Simulation summary

With MACE-MPA-0 (machine-learned potential), we obtain for K₃MgZn₂As₃O₁₂ (C2) a vt (polycrystal) of 2.349 km/s and a θD^el of 298.9 K. Calculations on RuCo₆Rh₂ (Immm) with MACE-MPA-0 (machine-learned potential) yield a vt (polycrystal) of 3.288 km/s and a θD^el of 473.3 K. Calculations on Nb6InGa (Pm-3) with PET-MAD-S 1.6 (machine-learned potential) yield a vt (polycrystal) of 2.470 km/s and a θD^el of 314.9 K. With r2SCAN meta-GGA, we obtain for Au₃TaSe₃S (R3m) a vt (polycrystal) of 1.474 km/s and a θD^el of 162.1 K. Calculations on V₂Fe₃Al (P4/mmm) with r2SCAN meta-GGA yield a vt (polycrystal) of 4.145 km/s and a θD^el of 604.4 K. Calculations on CaMg₂ZnN (P4/mmm) with HSE06 hybrid DFT yield a vt (polycrystal) of 3.641 km/s and a θD^el of 457.2 K. Calculations on Ti₄Ir₂Ru (P1̄) with PET-OMat-S (machine-learned potential) yield a vt (polycrystal) of 2.772 km/s and a θD^el of 374.4 K. Calculations on Ca₃PBr₂Cl (P4/mmm) with PET-OMAD-S (machine-learned potential) yield a vt (polycrystal) of 2.969 km/s and a θD^el of 325.6 K. Calculations on Fe4NiPt3 (I4/mmm) with MACE-MPA-0 (machine-learned potential) yield a vt (polycrystal) of 2.530 km/s and a θD^el of 353.9 K. With DFT (PBEsol), we obtain for Fe₂Co₃Ge (P3̄m1) a vt (polycrystal) of 3.130 km/s and a θD^el of 466.5 K. Calculations on Mn₃Sn₂ (R3̄m) with DFT (PBEsol) (remark: not the ground state) yield a vt (polycrystal) of 2.406 km/s and a θD^el of 322.4 K. With HISS, we obtain for Au₃Al₃Se₅S (Cm) a vt (polycrystal) of 1.980 km/s and a θD^el of 236.0 K.